{"compound": "amorphous indium gallium zinc oxide with an atomic ratio of In:Ga:Zn = 2:1:3", "system": "O atom (bonded to 2 In and 2 Zn; 2.58 Å from the defect) at an O vacancy holding one H (charge -1; as H on metal; the missing O was bonded to 3 In and 1 Zn; nearest metals In at 2.0 Å, In at 2.1 Å, Zn at 2.4 Å, Zn at 3.2 Å and Zn at 3.2 Å)", "method": "LAK on r²SCAN geometries", "remark": "such values missed their lab check; a learned potential made the glass; it may ionize in a larger cell; metals trap two of the electrons, and in HSE06 such forms are almost never as stable as charge +1; includes a lasting rearrangement of the glass", "¹⁷O quadrupolar coupling constant C_Q [MHz]": -3.41}
{"compound": "amorphous In-Ga-Zn oxide (In:Ga:Zn = 3:2:1)", "system": "O atom (bonded to 3 In; 3.55 Å from the defect) at interstitial H (charge -1; as a hydroxyl; nearest metals Zn at 2.4 Å, Ga at 2.4 Å, Ga at 2.5 Å, Ga at 2.7 Å and In at 2.9 Å)", "method": "LAK on r²SCAN geometries", "remark": "such values missed their lab check; a learned potential made the glass; metals trap two of the electrons, and in HSE06 such forms are almost never as stable as charge +1; includes a lasting rearrangement of the glass", "¹⁷O quadrupolar coupling constant C_Q [MHz]": 3.58}
{"compound": "amorphous indium gallium zinc oxide with an atomic ratio of In:Ga:Zn = 4:1:1", "system": "O atom (bonded to 1 In, 1 Ga and 1 Zn; 2.65 Å from the defect) at an O vacancy holding one H (charge +1; as H on metal; the missing O was bonded to 2 In, 1 Ga and 1 Zn; nearest metals Ga at 1.6 Å, Zn at 2.1 Å, In at 2.4 Å, In at 2.5 Å and Ga at 3.2 Å)", "method": "LAK on r²SCAN geometries", "remark": "such values missed their lab check; a learned potential made the glass", "¹⁷O quadrupolar coupling constant C_Q [MHz]": 5.51}
{"compound": "amorphous oxide of In and Ga in the atomic ratio 1:1", "system": "O atom (bonded to 3 Ga; 3.44 Å from the defect) at interstitial H (charge -1; as H on metal; nearest metals In at 1.8 Å, In at 2.2 Å, In at 2.5 Å, Ga at 3.0 Å and Ga at 3.2 Å)", "method": "DFT-r2SCAN", "remark": "such values missed their lab check; a learned potential made the glass; usually not the lowest form at this charge", "¹⁷O quadrupolar coupling constant C_Q [MHz]": 5.35, "η (EFG)": 0.63}
{"compound": "amorphous indium gallium zinc oxide with an atomic ratio of In:Ga:Zn = 1:1:2", "system": "O atom (bonded to 3 In and 1 Zn at 2.09 to 2.15 Å), defect-free, melt-quenched sample 8", "method": "HSE06 on r²SCAN geometries", "remark": "such values missed their lab check; a learned potential made the glass", "¹⁷O quadrupolar coupling constant C_Q [MHz]": 2.78}
{"compound": "amorphous indium gallium zinc oxide with an atomic ratio of In:Ga:Zn = 2:3:1", "system": "O atom (bonded to 1 In and 2 Ga; 2.79 Å from the defect) at an O vacancy (charge 0; the missing O was bonded to 2 In and 2 Ga; nearest metals Ga at 1.7 Å, In at 1.9 Å, Ga at 2.6 Å, In at 2.7 Å and Ga at 3.6 Å)", "method": "DFT-r2SCAN", "remark": "such values missed their lab check; a learned potential made the glass", "¹⁷O quadrupolar coupling constant C_Q [MHz]": 4.12, "η (EFG)": 0.49}
{"compound": "amorphous In-Zn oxide (In:Zn = 1:3)", "system": "O atom (bonded to 4 Zn; 2.79 Å from the defect) at interstitial H (charge -1; as H on metal; nearest metals Zn at 1.6 Å, Zn at 1.7 Å, Zn at 2.0 Å, Zn at 2.6 Å and Zn at 3.4 Å)", "method": "HSE06 on r²SCAN geometries", "remark": "such values missed their lab check; a learned potential made the glass; usually not the lowest form at this charge", "¹⁷O quadrupolar coupling constant C_Q [MHz]": 2.62}
{"compound": "amorphous indium gallium zinc oxide with an atomic ratio of In:Ga:Zn = 5:1:6", "system": "O atom (bonded to 4 Zn; 3.94 Å from the defect) at interstitial H (charge -1; as a hydroxyl; nearest metals Zn at 2.5 Å, Zn at 2.6 Å, Ga at 2.6 Å, Zn at 2.7 Å and Zn at 3.0 Å)", "method": "HSE06 on r²SCAN geometries", "remark": "such values missed their lab check; a learned potential made the glass; it may ionize in a larger cell; metals trap two of the electrons, and in HSE06 such forms are almost never as stable as charge +1; includes a lasting rearrangement of the glass", "¹⁷O quadrupolar coupling constant C_Q [MHz]": -2.10}
{"compound": "amorphous indium gallium zinc oxide with an atomic ratio of In:Ga:Zn = 10:1:1", "system": "O atom (bonded to 4 In at 2.12 to 2.30 Å) (the higher in coupling of 2 such), defect-free, melt-quenched sample 7", "method": "HSE06 on r²SCAN geometries", "remark": "such values missed their lab check; a learned potential made the glass", "¹⁷O quadrupolar coupling constant C_Q [MHz]": 1.48}
{"compound": "amorphous indium gallium zinc oxide with an atomic ratio of In:Ga:Zn = 2:1:2", "system": "O atom (bonded to 3 In and 1 Ga; 3.98 Å from the defect) at interstitial H (charge +1; as a hydroxyl; nearest metals In at 2.5 Å, In at 2.5 Å, In at 2.7 Å, Zn at 3.0 Å and In at 3.3 Å)", "method": "LAK on r²SCAN geometries", "remark": "such values missed their lab check; a learned potential made the glass", "¹⁷O quadrupolar coupling constant C_Q [MHz]": 4.11}
{"compound": "amorphous oxide of Ga and Zn in the atomic ratio 1:2", "system": "O atom (bonded to 1 Ga and 3 Zn; 2.86 Å from the defect) at an O vacancy holding one H (charge +1; as H on metal; the missing O was bonded to 1 Ga and 3 Zn; nearest metals Ga at 1.8 Å, Zn at 2.0 Å, Zn at 2.3 Å, Zn at 3.1 Å and Ga at 3.4 Å)", "method": "HSE06 on r²SCAN geometries", "remark": "such values missed their lab check; a learned potential made the glass; includes a lasting rearrangement of the glass; the sign means little, as η is near 1", "¹⁷O quadrupolar coupling constant C_Q [MHz]": -2.29}
{"compound": "amorphous oxide of In and Ga in the atomic ratio 1:2", "system": "O atom (bonded to 1 In and 2 Ga; to 2 In and 2 Ga without the defect; 2.13 Å from the defect) at an O vacancy (charge 0; the missing O was bonded to 1 In and 2 Ga; nearest metals In at 1.6 Å, Ga at 1.7 Å, Ga at 2.4 Å, Ga at 3.2 Å and Ga at 3.7 Å)", "method": "HSE06 on r²SCAN geometries", "remark": "such values missed their lab check; a learned potential made the glass", "¹⁷O quadrupolar coupling constant C_Q [MHz]": 6.33}
{"compound": "amorphous In-Zn oxide (In:Zn = 2:1)", "system": "O atom (bonded to 3 In; 3.13 Å from the defect) at an O vacancy with one H 3.1 Å away (charge -1; as H on metal; the missing O was bonded to 3 In; the metals nearest to the vacant site are In at 1.5 Å, In at 2.1 Å, In at 2.4 Å, Zn at 2.4 Å and In at 3.6 Å)", "method": "HSE06 on r²SCAN geometries", "remark": "such values missed their lab check; a learned potential made the glass; it may ionize in a larger cell; metals trap two of the electrons, and in HSE06 such forms are almost never as stable as charge +1; includes a lasting rearrangement of the glass", "¹⁷O quadrupolar coupling constant C_Q [MHz]": -5.17}
{"compound": "amorphous oxide of In and Ga in the atomic ratio 1:5", "system": "O atom (bonded to 3 Ga; to 2 Ga without the defect; 4.00 Å from the defect) at an O vacancy (charge +2; the missing O was bonded to 3 Ga; nearest metals Ga at 1.4 Å, Ga at 2.2 Å, Ga at 2.4 Å, Ga at 3.4 Å and Ga at 3.5 Å)", "method": "HSE06 on r²SCAN geometries", "remark": "such values missed their lab check; a learned potential made the glass; the structure isn't a minimum in HSE06; includes a lasting rearrangement of the glass", "¹⁷O quadrupolar coupling constant C_Q [MHz]": 5.94}
{"compound": "amorphous oxide of In and Ga in the atomic ratio 2:1", "system": "O atom (bonded to 4 In; 2.97 Å from the defect) at an O vacancy holding one H (charge +1; as H on metal; the missing O was bonded to 4 In; nearest metals In at 2.0 Å, In at 2.3 Å, In at 2.4 Å, In at 2.5 Å and In at 3.3 Å)", "method": "LAK on r²SCAN geometries", "remark": "such values missed their lab check; a learned potential made the glass; includes a lasting rearrangement of the glass", "¹⁷O quadrupolar coupling constant C_Q [MHz]": -3.22}
{"compound": "amorphous indium gallium zinc oxide with an atomic ratio of In:Ga:Zn = 3:1:1", "system": "O atom (bonded to 3 In and 1 Ga; 3.40 Å from the defect) at an O vacancy with one H 3.4 Å away (charge -1; as H on metal; the missing O was bonded to 2 In, 1 Ga and 1 Zn; the metals nearest to the vacant site are In at 1.9 Å, In at 1.9 Å, In at 2.5 Å, Zn at 2.5 Å and Ga at 3.3 Å)", "method": "HSE06 on r²SCAN geometries", "remark": "such values missed their lab check; a learned potential made the glass; metals trap two of the electrons, and in HSE06 such forms are almost never as stable as charge +1", "¹⁷O quadrupolar coupling constant C_Q [MHz]": 3.06}